Simulation summary

formula	symmetry	system	experiment	method	remark	result
TiIrO4	I-4m2	-	-	SevenNet-l3i5 (machine-learned potential)	-	formation energy -1.72 eV per atom
Ni3Fe	Cmmm	Cu_Ni defect (next to 2 Fe and 10 Ni), 8.33% Cu doping	-	PBEsol	-	lattice parameter a 4.939 Å; b lattice parameter 6.991 Å; lattice parameter c 2.468 Å; average distance from the dopant site to its 12 nearest neighbors 2.483 Å; relative change in volume per atom 0.513 %
Sc3Ta3Al2N2	Amm2	-	-	PBEsol	-	formation energy -0.86 eV per atom
Si3GeSn2	Imm2	-	-	PBE	-	calculated energy band gap 0.17 eV
Ti2NP	R-3m	Se_P defect, 25% Se doping	-	r2SCAN	doubtful: the average over energy may be far from the value at the Fermi level itself, and can even change the other way	near-Fermi-level density of states (DOS, window half-width ≈ 0.4 eV) 0.437 states/eV per atom
zinc blende indium monoantimonide (110)	F-43m	film 11.7 angstroms in thickness	electron affinity = 4.59 eV (single crystal, (110) face, photoelectric threshold minus gap)	TPSS	-	EA 3.87 eV
Sn4S6TeSe	R3m	-	-	r2SCAN	-	m_e* 0.39 m0
CdSnS3	R-3	Bi_Cd defect, 1 out of 6	-	PBE	-	energy of substitution 0.80 eV
WSiC2	R3m	v_C× defect (3-fold site), simulation box of 28 atoms	-	revPBE	-	near-Fermi-level density of states (DOS, window half-width ≈ 0.4 eV) 0.318 states/eV per atom
Sc3In2GaN6	P2/m	-	-	PBE0	-	calculated energy band gap 3.27 eV
CsCl-type SiCo	Pm-3m	(110) surface, 17.7 Å film	-	WC	-	total magnetic moment per atom 0.23 μB per atom
MoCrSi2 (001)	P21	film 14.1 angstroms in thickness	-	PBEsol	-	near-Fermi-level density of states (DOS, window half-width ≈ 0.2 eV) 0.854 states/eV per atom
Hf2TiVO8	P1	neutral vanadium-on-hafnium antisite defect (site 2 of 2), simulation box of 36 atoms	-	PBEsol	doubtful: it relaxed to a cell whose proportions differ from the given one's by over 8%	M_tot per cell 4 μ_B; maximum local spin moment 0.737 μ_B
Cu (copper)	Fm-3m	H_i× defect, simulation box of 27 atoms	-	r2SCAN	-	near-Fermi-level density of states (DOS, window half-width ≈ 0.4 eV) 0.274 states/eV per atom
MoPb2	P6222	-	-	SevenNet-l3i5 (machine-learned potential)	doubtful: it relaxed to a cell whose proportions differ from the given one's by over 8%	formation energy 0.78 eV per atom
GeSi9	R3m	-	-	PBE	doubtful: it includes the strain energy of another functional's geometry	formation energy 0.01 eV per atom
Al3GaP4 (010)	Cm	film 5.8 angstroms in thickness	-	PBEsol	-	specific surface energy 0.93 J/m^2
TiNbO4 (100)	Cmmm	film 6.6 angstroms in thickness	-	LDA	-	near-Fermi-level density of states (DOS, window half-width ≈ 0.2 eV) 0.465 states/eV per atom
Pb2SSe (10-10)	R-3m	film 4.9 angstroms in thickness	-	PBE	doubtful: it includes the strain energy of another functional's geometry	specific surface energy 0.26 J/m^2
LiBeAs	P4/nmm	v_As× defect, simulation box of 48 atoms	-	r2SCAN	-	calculated maximum gap around the Fermi energy 1.000 eV; calculated highest occupied to lowest unoccupied eigenvalue gap 0.000 eV
Cs2SnBr2ClI3	Fmm2	-	-	PBE	-	formation energy -1.23 eV per atom
SrCaOsH6 (110)	F-43m	film 10.4 angstroms in thickness	-	HSE06@PBE	-	EA 1.70 eV
cassiterite (tin(IV) oxide)	-	(100) surface, film 4.8 angstroms in thickness	-	RPBE	-	specific surface energy 0.84 J/m^2
Hf2Nb4C5	C2	-	-	PBE	-	formation energy -0.80 eV per atom
CoAuSi2	Pmn21	Cu_Au defect, 12.5% Cu doping	-	PBE	-	near-Fermi-level density of states (DOS, window half-width ≈ 0.4 eV) 0.364 states/eV per atom
Ti3Co3Si2Ge	P-6	-	-	PBE	-	calculated density 6.269 g/cm3; mean nearest-neighbour distance 2.421 Å; lattice parameter a 6.093 Å; lattice parameter c 3.701 Å; average distance between Ge and its 9 nearest neighbours 2.543 Å; average distance between Si and its 9 nearest neighbours 2.466 Å
Rb2KCrF6	Fm-3m	(110) surface, 9.5 Å film	-	PW91	-	EA 2.22 eV
TiV3O8	Cmmm	-	-	revPBE	-	near-Fermi-level density of states (DOS, window half-width ≈ 0.4 eV) 0.444 states/eV per atom; DOS spin polarization near E_F 92.66 %; maximum local spin moment 0.996 μ_B
BaIn2SiGe (100)	I4mm	film 4.6 angstroms in thickness	-	r2SCAN	doubtful	near-Fermi-level density of states (DOS, window half-width ≈ 0.2 eV) 0.266 states/eV per atom
Hg2SiO4	Fddd	Ga substituting for Si, 1 in 4	-	vdW-DF-cx	doubtful: the moment doesn't fit the electron count, so bands are partly filled on this k-mesh	M_tot per cell 0.883 μ_B; maximum local spin moment 0.084 μ_B
C14 HfAl2	-	-	-	PBE	-	formation energy -0.45 eV per atom
Na2CuInP2	-	film with its surfaces parallel to the (001) planes, film thickness ~7 Å	-	PBE	-	EA 2.11 eV